- amorphous InGaZnO4 of low density (4.75 g/cm³), O atom (bonded to 1 In and 2 Ga; 3.25 Å from the defect) at interstitial H (charge +1; as a hydroxyl; nearest metals Ga at 2.5 Å, Ga at 2.7 Å, In at 2.8 Å, Ga at 3.3 Å and Ga at 3.9 Å): DFT (r2SCAN) (remark: not checked against measurements; a learned potential made the glass; includes a lasting rearrangement of the glass; without the cell's charged background, about 0.2 eV higher per unit of positive charge; with the core hole its sign may differ) initial-state O 1s binding energy relative to the average for oxygen in the defect-free film 0.22 eV, initial-state oxygen 1s core-electron binding energy minus that of the same atom without the defect -0.20 eV